- trigonal HfTaGaC [P-3m1]: r²SCAN lattice constant a 3.193 Å, lattice constant c 13.71 Å, density 12.10 g/cm³, mean distance to the nearest neighbour 2.371 Å
- orthorhombic TiPtGe2 [Pmc21], under uniaxial strain of +1.5% in the [010] direction: GGA-PBEsol lattice constant a 3.305 Å, lattice constant b 6.530 Å, lattice constant c 6.050 Å, density 9.874 g/cm³, mean distance to the nearest neighbour 2.549 Å, shortest distance from Ge to its first shell of neighbours 2.505 Å